{"compound": "rhombohedral ScCrS3", "space_group": "R-3", "system": "V(Sc)^{×}, 30-atom supercell, referenced to the pure elements", "method": "DFT-HSE06", "formation energy [eV]": 8.54}
{"compound": "rhombohedral Ga3Al2N3P2 (11-20)", "space_group": "R3m", "system": "d_slab = 6.8 Å", "method": "DFT-r2SCAN", "mean distance to the nearest neighbour [Å]": 1.959, "distance between the film's outermost nuclei [Å]": 6.373, "shortest distance between two atoms [Å]": 1.811}
{"compound": "monoclinic CaMgAg2Au3", "space_group": "C2", "method": "DFT-HSE06", "calculated band gap [eV]": 0.00}
{"compound": "N2S3Cl2", "space_group": "P21", "system": "sheet, 3 layers", "method": "HSE06+D3", "calculated smallest direct gap [eV]": 2.579, "hole mass (harmonic mean over directions) [m_e]": 1.997}
{"compound": "Ta4CoAl", "space_group": "P4/mcc", "system": "(110) surface, 8.8 Å film", "method": "r2SCAN+rVV10", "surface energy [J/m²]": 3.26}
{"compound": "Au3CuIn", "system": "(100) thin film, ≈8-Å-thick layer with the outermost In substituted by Ga, indices in the ordered crystal's lattice basis", "method": "DFT-PBEsol", "calculated band gap [eV]": 0.00}
{"compound": "monoclinic Mo2SSe2Te", "space_group": "Cm", "method": "HSE06+D3", "mean spacing of the layers [Å]": 6.704}
{"compound": "cubic InCuBi", "space_group": "F-43m", "method": "DFT-r2SCAN", "lattice constant a [Å]": 6.575, "density [g/cm³]": 9.051, "mean distance to the nearest neighbour [Å]": 2.847, "mean distance from Bi to its 4 nearest neighbours [Å]": 2.847}